Simulation summary

NOP (P3$_{2}$, No. 145), C$_\text{N}$, 16.7% C-doped by DFT-LDA -> total magnetization of the cell 1 Bohr magnetons, largest local magnetic moment (spin contribution) 0.357 Bohr magnetons